Q: What does HSE06-D3(BJ)//r²SCAN+rVV10 give for the ligand transfer F* + Si(CH3)4 → CH3* + SiF(CH3)3, which hands CH3 to a top Sr atom (originally bonded to 7 F) on SrF2(111) (1.29 nm² cell) (remark: r2SCAN+rVV10 missed its lab check on barriers)?
A: The activation barrier relative to the adsorbed state is 2.49 eV, the saddle-point energy relative to the separated reactants is 1.99 eV, the reverse activation energy from the adsorbed products is 1.14 eV and the overall barrier height with desorption, max(E_j − E_i) for state j after state i is 2.49 eV.